Calculated properties

- ZnSnSb2 [I-42d], Nb substituting for Sn, 1 in 8: MACE-MPA-0 (machine-learned potential) substitution energy 1.51 eV
- Ta2Ru5As [Pbam], (100) surface, 8.1 Å film: r2SCAN+D3(BJ)-ATM surface energy σ 2.99 J/m2
- ordered Cs0.5Rb0.5ICl6 [R-3m, No. 166]: r2SCAN mean atomic volume 31.6 Å3/atom
- Co7Pd4Ni5 [Pmm2], Fe substituting for Ni (next to 2 Co, 8 Ni and 2 Pd), 20% Fe: HSE06 (remark: doubtful: the cell isn't fully relaxed) near-Fermi-level density of states (DOS, window half-width ≈ 0.4 eV) 0.347 states/eV per atom, degree of spin polarisation around E_F -35.64 %, total spin moment per cell 23.21 μ_B, maximum local spin moment 3.485 μ_B